Computed values

1. unpassivated germanium (100) in the p(2×2) tilted-dimer structure, Al atom (in C2H6Al; bonded to 2 C, and to Ge of the surface) of reacted AlMe3 (split into C2H6Al (on Ge) and CH3 (on Ge)), areal coverage of 0.78 per square nanometer: r²SCAN+rVV10 (remark: other products may be lower) shortest bond length Al-C 1.95 Å, longest bond length Al-C 1.96 Å, bond length Al-Ge (to the surface) 2.44 Å, height above the adsorbate-free surface's top heavy atom 1.3 Å
2. 4H-SiC(0001), with one OH on each top Si atom, Al atom (bonded to 2 C and Cl, and to O of the surface) of intact adsorbed AlMe2Cl, coverage 1.02 per nm²: r²SCAN+rVV10 (remark: an idealized termination) shortest bond length Al-C 1.95 Å, longest bond length Al-C 1.96 Å, bond length Al-Cl 2.20 Å, bond length Al-O (to the surface) 2.00 Å, height above the adsorbate-free surface's top heavy atom 2.0 Å
3. (0001)-oriented α-Al₂O₃ with its surface hydroxylated to 15.3 bridging OH per nm², Al atom (bonded to 3 C, and to O of the surface) of intact adsorbed AlMe3, areal coverage of 0.73 per square nanometer: r²SCAN+rVV10 shortest bond length Al-C 1.99 Å, longest bond length Al-C 2.00 Å, bond length Al-O (to the surface) 1.93 Å, height above the adsorbate-free surface's top heavy atom 2.1 Å
4. OH-terminated amorphous HfO₂ (6.7 OH nm⁻²), Al atom (bonded to 2 C and Cl, and to O of the surface) of intact adsorbed AlMe2Cl, areal coverage of 0.84 per square nanometer: r²SCAN+rVV10 (remark: one small patch, and a learned potential made the glass) shortest bond length Al-C 1.95 Å, longest bond length Al-C 1.96 Å, bond length Al-Cl 2.26 Å, bond length Al-O (to the surface) 1.83 Å, height above the adsorbate-free surface's top heavy atom 0.4 Å
5. dried amorphous SiO2, with strained, exposed Si and 1.4 free OH per nm², Al atom (in C4H10Al; bonded to 2 C, and to O of the surface) of reacted AlEt3 (split into C4H10Al (on O) and C2H5 (on Si)), coverage 0.69 per nm²: r²SCAN+rVV10 (remark: one small patch, and a learned potential made the glass; the surface is metastable, as it has a lower form; other products may be lower) shortest bond length Al-C 1.95 Å, longest bond length Al-C 1.96 Å, bond length Al-O (to the surface) 1.71 Å, height above the adsorbate-free surface's top heavy atom 0.6 Å
6. bare NiSi(010), in the setting Pnma, whose b is the shortest axis, Al atom (in C4H10Al; bonded to 2 C, and to 2 Ni of the surface) of reacted AlEt3 (split into C4H10Al (on Ni) and C2H5 (on Si)), coverage 0.89 per nm²: r²SCAN+rVV10 (remark: the thin slab distorts; the surface is metastable, as it has a lower form; other products may be lower) shortest bond length Al-C 1.97 Å, longest bond length Al-C 2.13 Å, shortest bond length Al-Ni (to the surface) 2.32 Å, longest bond length Al-Ni (to the surface) 2.46 Å, height above the adsorbate-free surface's top heavy atom 1.8 Å
7. TiN(100) (clean surface), Al atom (bonded to 2 C and Cl, and to N of the surface) of intact adsorbed AlMe2Cl, areal coverage of 0.86 per square nanometer: r²SCAN+rVV10 shortest bond length Al-C 1.97 Å, longest bond length Al-C 1.99 Å, bond length Al-Cl 2.23 Å, bond length Al-N (to the surface) 1.92 Å, height above the adsorbate-free surface's top heavy atom 2.0 Å
8. NiAl(110) (clean surface), Al atom (bonded to 3 C, and to 2 Ni and Al of the surface) of intact adsorbed AlMe3, areal coverage of 1.08 per square nanometer: r²SCAN+rVV10 shortest bond length Al-C 1.98 Å, longest bond length Al-C 2.19 Å, shortest bond length Al-Ni (to the surface) 2.61 Å, longest bond length Al-Ni (to the surface) 2.82 Å, bond length Al-Al (to the surface) 2.70 Å, height above the adsorbate-free surface's top heavy atom 2.2 Å
9. AlN(10-10) (clean surface), Al atom (bonded to 3 C, and to N of the surface) of intact adsorbed AlMe3, areal coverage of 1.08 per square nanometer: r²SCAN+rVV10 (remark: at best metastable, as a reacted form is lower) shortest bond length Al-C 1.96 Å, longest bond length Al-C 2.30 Å, bond length Al-N (to the surface) 1.89 Å, height above the adsorbate-free surface's top heavy atom 1.9 Å
10. O(2×2)/Ru(0001) surface with hcp-site O at 1/4 ML coverage, Al atom (bonded to 2 C, and to O and Ru of the surface) of intact adsorbed AlMe3, areal coverage of 0.99 per square nanometer: r²SCAN+rVV10 (remark: partly dissociated, with a bond stretched by over 18%; at best metastable, as a reacted form is lower) shortest bond length Al-C 1.95 Å, longest bond length Al-C 2.14 Å, bond length Al-O (to the surface) 1.86 Å, bond length Al-Ru (to the surface) 2.61 Å, height above the adsorbate-free surface's top heavy atom 1.0 Å
11. β-Si₃N₄(0001) termination carrying 6.0 NH₂ + 6.0 NH per nm², Al atom (in C2H6Al; bonded to 2 C, and to 3 N of the surface) of the adsorbed product of the step N-H* + AlMe3 → N-AlMe2* + CH4, areal coverage of 0.67 per square nanometer: r²SCAN+rVV10 (remark: the product may have lower forms) shortest bond length Al-C 2.00 Å, longest bond length Al-C 2.01 Å, shortest bond length Al-N (to the surface) 1.90 Å, longest bond length Al-N (to the surface) 2.30 Å, height above the adsorbate-free surface's top heavy atom 0.3 Å
12. RuAl(110) (clean surface), Al atom (bonded to 3 C, and to 2 Ru and Al of the surface) of intact adsorbed AlMe3, areal coverage of 1.00 per square nanometer: r²SCAN+rVV10 shortest bond length Al-C 1.96 Å, longest bond length Al-C 2.13 Å, bond length Al-Ru (to the surface) 2.51 Å, bond length Al-Al (to the surface) 2.68 Å, height above the adsorbate-free surface's top heavy atom 2.1 Å
13. clean Mo(110) surface, Al atom (bonded to 3 C, and to 3 Mo of the surface) of intact adsorbed AlEt3, areal coverage of 0.89 per square nanometer: r²SCAN+rVV10 (remark: at best metastable, as a reacted form is lower) shortest bond length Al-C 2.01 Å, longest bond length Al-C 2.03 Å, shortest bond length Al-Mo (to the surface) 2.69 Å, longest bond length Al-Mo (to the surface) 2.74 Å, height above the adsorbate-free surface's top heavy atom 2.2 Å